Calculated properties

According to rev-vdW-DF2, SiF2CH3(a) → CH3(a) + SiF2(a) on the Si-terminated (111) surface of TiSi2 with the C54 structure has a C–Si distance in the transition state, breaking bond of 2.20 Å, a ν‡ (magnitude of the imaginary frequency, fixed slab) of 178 cm⁻¹, a net Bader charge on the adsorbate in the activated complex of -0.55 e and a change in forward activation energy on including zero-point energy of -0.02 eV.
At the rev-vdW-DF2 level, the surface reaction SiCl3CH3* → CH3* + SiCl3* on the Si termination of TiSi(210) indexed with b < c < a (remark: a lower path, on which other bonds change too, may exist) shows a C–Si distance in the transition state, breaking bond of 2.42 Å, a ν‡ (magnitude of the imaginary frequency, fixed slab) of 501 cm⁻¹, a net Bader charge on the adsorbate in the activated complex of -0.64 e and a change in forward activation energy on including zero-point energy of -0.09 eV.
According to rev-vdW-DF2, the reaction SiC* → C* + Si* on Si-terminated CoSi2(111) has a C–Si distance in the transition state, breaking bond of 2.99 Å, a ν‡ (magnitude of the imaginary frequency, fixed slab) of 102 cm⁻¹, a net Bader charge on the adsorbate in the activated complex of -1.56 e and a change in forward activation energy on including zero-point energy of -0.02 eV.
At the rev-vdW-DF2 level, the SiCl3CH3* fragmentation step giving CH3* + SiCl3* on an Ru(0001) slab (remark: further bonds break past the saddle) shows a C–Si distance in the transition state, breaking bond of 1.89 Å, a ν‡ (magnitude of the imaginary frequency, fixed slab) of 19 cm⁻¹, a net Bader charge on the adsorbate in the activated complex of -0.21 e and a change in forward activation energy on including zero-point energy of -0.06 eV.